Zn2/Rh(111), most stable horizontal arrangement; PBEsol; minimum intra-cluster Zn-Zn bond length 2.72 Å; shortest distance to a surface Rh atom 2.49 Å; cluster net charge from Bader analysis 0.58 e; total Hirshfeld spin moment of the cluster 0.0 Bohr magnetons; adhesion energy of the cluster to the support, without cluster relaxation energy (positive = attractive) 3.96 eV
a 2-atom Zn cluster on bare ZrN(100), lowest flat-lying form; r²SCAN+rVV10; minimum intra-cluster Zn-Zn bond length 2.88 Å; shortest distance to a surface N atom 2.19 Å; cluster net charge from Bader analysis -0.73 e; total Hirshfeld spin moment of the cluster 0.0 Bohr magnetons; adhesion energy of the cluster to the support, without cluster relaxation energy (positive = attractive) 2.07 eV
a 3-atom Zn cluster on bare RuAl(110), lowest heaped or upright form; PBEsol; minimum intra-cluster Zn-Zn bond length 2.54 Å; shortest distance to a surface Ru atom 2.49 Å; cluster net charge from Bader analysis 0.21 e; total Hirshfeld spin moment of the cluster 0.0 Bohr magnetons; adhesion energy of the cluster to the support, without cluster relaxation energy (positive = attractive) 4.34 eV